Relaxed structures from a DFT study of SiH3SiHSiH3 adsorbed on Co/Si-terminated CoSi(100) precovered with 13.7 Si per nm²

They can include metastable forms and reference structures, such as a clean host or a free molecule. Learned potentials proposed many of the starting structures, and made any amorphous part.

A slab (Co48H7Si67), relaxed in rev-vdW-DF2 with the first 48 atoms held:
122
Lattice="12.4992 0 0 -3.1248 9.3744 0 0 0 27.5" pbc="T T F"
Co 0 2.219 6
Co 6.25 2.219 6
Co 3.125 5.344 6
Co 9.374 5.344 6
Co 0 8.469 6
Co 6.25 8.469 6
Si 0.983 0 6.055
Si 7.232 0 6.055
Si 4.107 3.125 6.055
Si 10.357 3.125 6.055
Si 0.983 6.25 6.055
Si 7.232 6.25 6.055
Si 4.687 0.58 6.874
Si 10.937 0.58 6.874
Co 2.468 1.562 6.929
Co 8.718 1.562 6.929
Si 1.562 3.704 6.874
Si 7.812 3.704 6.874
Co -0.657 4.687 6.929
Co 5.593 4.687 6.929
Si -1.562 6.829 6.874
Si 4.687 6.829 6.874
Co 2.468 7.812 6.929
Co 8.718 7.812 6.929
Co 4.687 2.468 8.21
Co 10.937 2.468 8.21
Co 1.562 5.593 8.21
Co 7.812 5.593 8.21
Co -1.562 8.718 8.21
Co 4.687 8.718 8.21
Si 0.58 1.562 8.264
Si 6.829 1.562 8.264
Si 3.704 4.687 8.264
Si 9.954 4.687 8.264
Si 0.58 7.812 8.264
Si 6.829 7.812 8.264
Co 5.344 0 9.138
Co 11.594 0 9.138
Si 3.125 0.983 9.084
Si 9.374 0.983 9.084
Co 2.219 3.125 9.138
Co 8.469 3.125 9.138
Si 0 4.107 9.084
Si 6.25 4.107 9.084
Co -0.906 6.25 9.138
Co 5.344 6.25 9.138
Si 3.125 7.232 9.084
Si 9.374 7.232 9.084
Co 0.013 2.221 10.408
Co 6.262 2.213 10.411
Co 3.117 5.333 10.432
Co 9.386 5.337 10.421
Co -0.006 8.461 10.43
Co 6.242 8.461 10.431
Si 0.984 0.014 10.511
Si 7.236 0.008 10.511
Si 4.117 3.119 10.473
Si 10.364 3.134 10.487
Si 0.977 6.241 10.488
Si 7.237 6.249 10.467
Si 4.693 0.584 11.268
Si 10.941 0.589 11.269
Si 1.556 3.688 11.301
Si 7.808 3.684 11.295
Co 5.61 4.699 11.318
Si 4.679 6.844 11.302
Si -1.573 6.855 11.297
Co 2.489 7.801 11.309
Co 8.733 7.802 11.31
Co 2.452 1.575 11.367
Co 8.693 1.576 11.383
Co -0.648 4.702 11.351
Co 4.724 2.464 12.607
Co 10.968 2.463 12.6
Co 7.838 5.517 12.614
Si 3.742 4.615 12.665
Co 1.532 5.501 12.659
Si 0.606 7.761 12.733
Si 6.835 7.764 12.738
Co 4.714 8.749 12.734
Co -1.534 8.769 12.726
Si 9.997 4.644 12.76
Si 0.605 1.607 12.868
Si 6.844 1.587 12.86
Co 2.217 9.274 13.445
Co 8.472 9.267 13.428
Si 3.24 0.915 13.463
Si 9.487 0.921 13.469
Si 6.212 4.074 13.509
Co -0.961 6.295 13.503
Co 5.277 6.252 13.536
Si 9.33 7.136 13.462
Si 3.081 7.177 13.461
Si -0.017 4.071 13.59
Co 2.294 3.095 13.704
Co 8.446 3.122 13.716
Si 2.784 5.23 14.84
Si 8.361 5.226 14.918
Si -0.859 7.91 15.141
Si 0.454 0.105 15.214
Si 5.442 7.789 15.239
Si 3.591 9.326 15.229
Si 7.379 9.26 15.517
Si 7.369 2.224 15.633
Si 9.683 2.164 15.645
Si 3.515 2.292 15.591
Si -1.857 5.749 15.627
Si 1.126 9.313 15.557
Si 1.187 2.344 15.709
Si 6.071 5.514 15.678
Si -0.878 3.578 15.785
Si 5.45 3.391 16.487
H 7.117 0.352 18.578
H 8.7 3.917 18.579
Si 5.636 3.14 18.817
H 7.299 5.858 18.968
H 4.752 0.069 19.072
Si 5.967 0.882 19.375
Si 7.526 4.431 19.352
H 4.429 3.689 19.52
H 6.292 0.746 20.829
H 7.847 4.364 20.81

A slab (Co48H7Si67), relaxed in rev-vdW-DF2 with the first 48 atoms held:
122
Lattice="12.4992 0 0 -3.1248 9.3744 0 0 0 27.5" pbc="T T F"
Co 0 2.219 6
Co 6.25 2.219 6
Co 3.125 5.344 6
Co 9.374 5.344 6
Co 0 8.469 6
Co 6.25 8.469 6
Si 0.983 0 6.055
Si 7.232 0 6.055
Si 4.107 3.125 6.055
Si 10.357 3.125 6.055
Si 0.983 6.25 6.055
Si 7.232 6.25 6.055
Si 4.687 0.58 6.874
Si 10.937 0.58 6.874
Co 2.468 1.562 6.929
Co 8.718 1.562 6.929
Si 1.562 3.704 6.874
Si 7.812 3.704 6.874
Co -0.657 4.687 6.929
Co 5.593 4.687 6.929
Si -1.562 6.829 6.874
Si 4.687 6.829 6.874
Co 2.468 7.812 6.929
Co 8.718 7.812 6.929
Co 4.687 2.468 8.21
Co 10.937 2.468 8.21
Co 1.562 5.593 8.21
Co 7.812 5.593 8.21
Co -1.562 8.718 8.21
Co 4.687 8.718 8.21
Si 0.58 1.562 8.264
Si 6.829 1.562 8.264
Si 3.704 4.687 8.264
Si 9.954 4.687 8.264
Si 0.58 7.812 8.264
Si 6.829 7.812 8.264
Co 5.344 0 9.138
Co 11.594 0 9.138
Si 3.125 0.983 9.084
Si 9.374 0.983 9.084
Co 2.219 3.125 9.138
Co 8.469 3.125 9.138
Si 0 4.107 9.084
Si 6.25 4.107 9.084
Co -0.906 6.25 9.138
Co 5.344 6.25 9.138
Si 3.125 7.232 9.084
Si 9.374 7.232 9.084
Co 0.013 2.221 10.408
Co 6.262 2.213 10.411
Co 3.117 5.334 10.431
Co 9.386 5.337 10.421
Co -0.006 8.461 10.43
Co 6.242 8.461 10.431
Si 0.984 0.014 10.511
Si 7.236 0.009 10.511
Si 4.117 3.119 10.473
Si 10.364 3.134 10.487
Si 0.977 6.241 10.488
Si 7.237 6.249 10.467
Si 4.693 0.584 11.268
Si 10.941 0.589 11.269
Si 1.556 3.688 11.301
Si 7.808 3.685 11.295
Co 5.609 4.7 11.318
Si 4.679 6.845 11.302
Si -1.572 6.855 11.297
Co 2.489 7.801 11.309
Co 8.733 7.803 11.309
Co 2.452 1.575 11.367
Co 8.693 1.576 11.383
Co -0.648 4.702 11.351
Co 4.724 2.465 12.607
Co 10.968 2.464 12.599
Co 7.838 5.518 12.614
Si 3.742 4.615 12.664
Co 1.532 5.502 12.659
Si 0.606 7.762 12.733
Si 6.835 7.765 12.737
Co 4.714 8.75 12.735
Co -1.534 8.77 12.726
Si 9.997 4.644 12.76
Si 0.605 1.608 12.868
Si 6.844 1.588 12.861
Co 2.217 9.275 13.446
Co 8.472 9.268 13.428
Si 3.239 0.916 13.462
Si 9.488 0.921 13.468
Si 6.212 4.074 13.509
Co -0.961 6.296 13.503
Co 5.277 6.253 13.535
Si 9.329 7.137 13.462
Si 3.081 7.178 13.461
Si -0.017 4.071 13.59
Co 2.294 3.096 13.704
Co 8.446 3.122 13.717
Si 2.785 5.231 14.839
Si 8.361 5.227 14.918
Si -0.859 7.911 15.14
Si 0.454 0.106 15.214
Si 5.442 7.792 15.237
Si 3.59 9.327 15.23
Si 7.379 9.261 15.518
Si 7.37 2.224 15.636
Si 9.685 2.167 15.644
Si 3.517 2.294 15.589
Si -1.857 5.75 15.626
Si 1.125 9.315 15.557
Si 1.188 2.345 15.709
Si 6.071 5.518 15.676
Si -0.876 3.58 15.786
Si 5.452 3.395 16.485
H 7.014 0.325 18.6
H 8.714 3.836 18.632
Si 5.621 3.16 18.817
H 7.365 5.831 18.93
H 4.642 0.123 19.1
Si 5.884 0.899 19.395
Si 7.539 4.409 19.36
H 4.422 3.749 19.502
H 6.206 0.764 20.849
H 7.821 4.376 20.827

A slab (Co48H7Si67), relaxed in rev-vdW-DF2 with the first 48 atoms held:
122
Lattice="12.4992 0 0 -3.1248 9.3744 0 0 0 27.5" pbc="T T F"
Co 0 2.219 6
Co 6.25 2.219 6
Co 3.125 5.344 6
Co 9.374 5.344 6
Co 0 8.469 6
Co 6.25 8.469 6
Si 0.983 0 6.055
Si 7.232 0 6.055
Si 4.107 3.125 6.055
Si 10.357 3.125 6.055
Si 0.983 6.25 6.055
Si 7.232 6.25 6.055
Si 4.687 0.58 6.874
Si 10.937 0.58 6.874
Co 2.468 1.562 6.929
Co 8.718 1.562 6.929
Si 1.562 3.704 6.874
Si 7.812 3.704 6.874
Co -0.657 4.687 6.929
Co 5.593 4.687 6.929
Si -1.562 6.829 6.874
Si 4.687 6.829 6.874
Co 2.468 7.812 6.929
Co 8.718 7.812 6.929
Co 4.687 2.468 8.21
Co 10.937 2.468 8.21
Co 1.562 5.593 8.21
Co 7.812 5.593 8.21
Co -1.562 8.718 8.21
Co 4.687 8.718 8.21
Si 0.58 1.562 8.264
Si 6.829 1.562 8.264
Si 3.704 4.687 8.264
Si 9.954 4.687 8.264
Si 0.58 7.812 8.264
Si 6.829 7.812 8.264
Co 5.344 0 9.138
Co 11.594 0 9.138
Si 3.125 0.983 9.084
Si 9.374 0.983 9.084
Co 2.219 3.125 9.138
Co 8.469 3.125 9.138
Si 0 4.107 9.084
Si 6.25 4.107 9.084
Co -0.906 6.25 9.138
Co 5.344 6.25 9.138
Si 3.125 7.232 9.084
Si 9.374 7.232 9.084
Co 0.013 2.221 10.407
Co 6.262 2.213 10.412
Co 3.118 5.334 10.431
Co 9.386 5.337 10.421
Co -0.006 8.461 10.43
Co 6.242 8.461 10.431
Si 0.984 0.013 10.509
Si 7.236 0.009 10.512
Si 4.117 3.119 10.474
Si 10.363 3.134 10.487
Si 0.978 6.241 10.488
Si 7.237 6.248 10.468
Si 4.695 0.585 11.268
Si 10.94 0.589 11.268
Si 1.556 3.688 11.3
Si 7.807 3.684 11.296
Co 5.611 4.699 11.319
Si 4.68 6.844 11.302
Si -1.572 6.854 11.296
Co 2.49 7.801 11.309
Co 8.733 7.802 11.31
Co 2.452 1.574 11.362
Co 8.692 1.577 11.385
Co -0.648 4.702 11.35
Co 4.723 2.465 12.613
Co 10.966 2.463 12.598
Co 7.839 5.514 12.615
Si 3.744 4.619 12.663
Co 1.532 5.504 12.656
Si 0.608 7.761 12.734
Si 6.835 7.764 12.737
Co 4.715 8.749 12.735
Co -1.535 8.768 12.725
Si 9.997 4.641 12.761
Si 0.604 1.608 12.867
Si 6.844 1.589 12.865
Co 2.22 9.275 13.446
Co 8.472 9.268 13.427
Si 3.236 0.909 13.451
Si 9.487 0.921 13.47
Si 6.214 4.074 13.516
Co -0.96 6.294 13.502
Co 5.278 6.253 13.537
Si 9.33 7.135 13.463
Si 3.082 7.179 13.462
Si -0.017 4.07 13.588
Co 2.288 3.102 13.687
Co 8.445 3.119 13.73
Si 2.783 5.229 14.837
Si 8.364 5.229 14.92
Si -0.858 7.908 15.143
Si 0.459 0.107 15.208
Si 5.441 7.794 15.236
Si 3.586 9.329 15.24
Si 3.537 2.312 15.537
Si 7.382 9.263 15.517
Si 9.695 2.171 15.642
Si -1.85 5.744 15.623
Si 1.123 9.32 15.551
Si 7.378 2.218 15.672
Si 1.204 2.343 15.703
Si 6.077 5.519 15.683
Si -0.862 3.578 15.791
Si 5.452 3.397 16.488
H 2.048 4.256 18.475
H 3.263 0.607 18.73
H 3.622 6.098 18.693
Si 5.041 3.243 18.798
H 5.618 0.107 19.09
Si 3.267 4.735 19.195
Si 4.506 1.045 19.434
H 6.262 3.703 19.541
H 2.961 4.82 20.656
H 4.266 0.986 20.909

A slab (Co48H7Si67), relaxed in rev-vdW-DF2 with the first 48 atoms held:
122
Lattice="12.4992 0 0 -3.1248 9.3744 0 0 0 27.5" pbc="T T F"
Co 0 2.219 6
Co 6.25 2.219 6
Co 3.125 5.344 6
Co 9.374 5.344 6
Co 0 8.469 6
Co 6.25 8.469 6
Si 0.983 0 6.055
Si 7.232 0 6.055
Si 4.107 3.125 6.055
Si 10.357 3.125 6.055
Si 0.983 6.25 6.055
Si 7.232 6.25 6.055
Si 4.687 0.58 6.874
Si 10.937 0.58 6.874
Co 2.468 1.562 6.929
Co 8.718 1.562 6.929
Si 1.562 3.704 6.874
Si 7.812 3.704 6.874
Co -0.657 4.687 6.929
Co 5.593 4.687 6.929
Si -1.562 6.829 6.874
Si 4.687 6.829 6.874
Co 2.468 7.812 6.929
Co 8.718 7.812 6.929
Co 4.687 2.468 8.21
Co 10.937 2.468 8.21
Co 1.562 5.593 8.21
Co 7.812 5.593 8.21
Co -1.562 8.718 8.21
Co 4.687 8.718 8.21
Si 0.58 1.562 8.264
Si 6.829 1.562 8.264
Si 3.704 4.687 8.264
Si 9.954 4.687 8.264
Si 0.58 7.812 8.264
Si 6.829 7.812 8.264
Co 5.344 0 9.138
Co 11.594 0 9.138
Si 3.125 0.983 9.084
Si 9.374 0.983 9.084
Co 2.219 3.125 9.138
Co 8.469 3.125 9.138
Si 0 4.107 9.084
Si 6.25 4.107 9.084
Co -0.906 6.25 9.138
Co 5.344 6.25 9.138
Si 3.125 7.232 9.084
Si 9.374 7.232 9.084
Co 0.012 2.221 10.407
Co 6.261 2.213 10.412
Co 3.118 5.335 10.431
Co 9.386 5.337 10.421
Co -0.006 8.461 10.43
Co 6.242 8.461 10.431
Si 0.983 0.013 10.509
Si 7.236 0.009 10.512
Si 4.117 3.119 10.474
Si 10.363 3.134 10.487
Si 0.977 6.241 10.488
Si 7.237 6.248 10.468
Si 4.695 0.586 11.268
Si 10.94 0.589 11.268
Si 1.556 3.688 11.3
Si 7.807 3.684 11.296
Co 5.61 4.699 11.319
Si 4.68 6.845 11.302
Si -1.573 6.854 11.297
Co 2.489 7.801 11.309
Co 8.733 7.802 11.31
Co 2.452 1.574 11.362
Co 8.691 1.577 11.385
Co -0.649 4.702 11.35
Co 4.722 2.465 12.614
Co 10.966 2.464 12.598
Co 7.839 5.514 12.616
Si 3.743 4.62 12.662
Co 1.532 5.505 12.656
Si 0.607 7.761 12.734
Si 6.835 7.764 12.737
Co 4.715 8.749 12.736
Co -1.536 8.768 12.725
Si 9.996 4.641 12.762
Si 0.603 1.608 12.867
Si 6.844 1.59 12.866
Co 2.22 9.275 13.446
Co 8.471 9.268 13.427
Si 3.236 0.909 13.451
Si 9.487 0.922 13.47
Si 6.214 4.075 13.516
Co -0.96 6.294 13.502
Co 5.278 6.253 13.537
Si 9.329 7.135 13.463
Si 3.081 7.18 13.462
Si -0.017 4.07 13.588
Co 2.287 3.103 13.686
Co 8.444 3.119 13.73
Si 2.783 5.229 14.836
Si 8.364 5.229 14.92
Si -0.858 7.908 15.143
Si 0.459 0.107 15.208
Si 5.441 7.794 15.236
Si 3.586 9.329 15.239
Si 3.537 2.312 15.535
Si 7.382 9.263 15.517
Si 9.694 2.171 15.643
Si -1.85 5.744 15.624
Si 1.123 9.321 15.551
Si 7.378 2.218 15.673
Si 1.204 2.343 15.703
Si 6.077 5.519 15.682
Si -0.862 3.578 15.791
Si 5.451 3.398 16.488
H 2.039 4.293 18.436
H 3.207 0.639 18.718
H 3.628 6.121 18.671
Si 5.019 3.252 18.794
H 5.55 0.108 19.113
Si 3.255 4.762 19.17
Si 4.447 1.064 19.436
H 6.236 3.701 19.551
H 2.932 4.852 20.627
H 4.186 1.019 20.908
